{"formula": "copper", "sg": "Fm-3m", "case": "interstitial B paired with Mn substituting for Cu, 108-site supercell, 2.06 Å apart, sharing 4 host neighbours, B beside 5 Cu", "xc": "DFT-r2SCAN", "shortest B-Cu distance [Å]": 1.91}